DFT results

Crystal & Space group & experiment & Functional & Shear modulus [GPa] & Young's modulus [GPa] & Poisson ratio & Density [g/cm³] & Hydrostatic bulk modulus [GPa] & Universal anisotropy index \\
\hline
Ca₂InAlSe₅ & Cmc2₁ & - & r2SCAN+rVV10 & 20.8 & 54.2 & 0.30 & 4.68 & 45.3 & 1.9 \\
Cr₂MnRu & P4mm & - & r²SCAN & 91.9 & 225 & 0.22 & 8.03 & 135 & 0.29 \\
Ti₂FeCoSb₂ & R3m & - & r²SCAN & 71.5 & 181 & 0.27 & 7.28 & 129 & 0.04 \\
PdPt₆Sn & P4/mmm & - & r²SCAN & 49.9 & 140 & 0.40 & 18.4 & 236 & 0.30 \\
La₄BiTe₂S & P2/m & - & r2SCAN+rVV10 & 32.6 & 83.3 & 0.28 & 6.76 & 62.5 & 2.4 \\
Eu(ClO4)3 & P63/m & - & r²SCAN & 16.0 & 40.3 & 0.26 & 3.44 & 24.9 & 1.3 \\
La3Al4Si2 & C2/m & - & r²SCAN & 57.6 & 138 & 0.19 & 4.48 & 72.4 & 0.28 \\
NiAs-type vanadium phosphide & - & density = 4.7 g/cm³ (hexagonal) & r²SCAN & 111 & 255 & 0.15 & 4.86 & 114 & 1.2 \\
CuMgCr4Se8 & F-43m & - & r²SCAN & 22.7 & 61.7 & 0.36 & 5.24 & 74.2 & 0.03 \\
phosphophyllite (Zn₂Fe(PO₄)₂·4H₂O) & - & density = 3.08 g/cm³ (phosphophyllite) & r2SCAN+U & 24.9 & 65.1 & 0.31 & 3.15 & 56.4 & 0.38 \\
La₆Al₂CO & Fm3̄m & - & r²SCAN & 41.9 & 103 & 0.23 & 5.63 & 64.7 & 0.06 \\
BaAg₂AlSe₄ & I222 & - & r2SCAN+rVV10 & 19.6 & 51.8 & 0.32 & 5.69 & 46.6 & 0.40 \\
Ca2MgPt3Ga4 & P-4m2 & - & r²SCAN & 21.9 & 61.1 & 0.39 & 8.37 & 92.3 & 3.1 \\
SrAlRuO₆ & P312 & - & r²SCAN & 40.2 & 106 & 0.32 & 4.43 & 91.9 & 1.9 \\
Ti6SnN & R-3m & - & r²SCAN & 79.6 & 201 & 0.26 & 5.42 & 141 & 0.05 \\
Mg₂Pd₈Sb & C2/m & - & r²SCAN & 40.0 & 110 & 0.37 & 9.85 & 140 & 2.2 \\
NiPt₃ & P4/mmm & - & r²SCAN & 94.8 & 253 & 0.33 & 18.8 & 253 & 0.35 \\
BaBiTaO₆ & P3̄1c & - & r²SCAN & 33.4 & 88.4 & 0.32 & 6.92 & 72.7 & 1.5 \\
CuIrSiS₄ & Imma & - & r²SCAN & 68.1 & 171 & 0.26 & 5.88 & 118 & 0.21 \\
MnAgAuZn & F-43m & - & r²SCAN & 26.5 & 73.9 & 0.39 & 11.1 & 115 & 12 \\
CrCoNiRh & Pmmm & - & r²SCAN & 116 & 287 & 0.24 & 9.33 & 182 & 0.62 \\
La3SeS2 & Immm & - & r2SCAN+rVV10 & 39.4 & 102 & 0.30 & 5.92 & 83.2 & 3.0 \\
STPP & C2/c & Na5P3O10 (phase not stated): density = 2.55 g/cm³ & r²SCAN & 24.2 & 62.4 & 0.29 & 2.59 & 48.9 & 0.61 \\
MgPt₆In & P4/mmm & - & r²SCAN & 77.7 & 208 & 0.34 & 17.4 & 213 & 0.44 \\